| Crystal | Symmetry | System | Functional | Filled surface states above valence top [eV] | Tensile surface stress averaged over directions [N/m] |
|---|---|---|---|---|---|
| YScGeO5 | C2/c | (100) surface, ending in O over O and YScGeO | r2SCAN | 0.14 | 2.0 |